## B4Ru4ScY (F222, #22)
r2SCAN results
density: 6.96 g/cm³
energy above competing phases: 96 meV/atom
cohesive energy: 6.38 eV/atom
states at Fermi level: 0.25 per eV per atom

## GeI4Tl2 (P-62m, #189)
r2SCAN+rVV10 results
density: 6.27 g/cm³
energy above competing phases: 16 meV/atom
cohesive energy: 2.62 eV/atom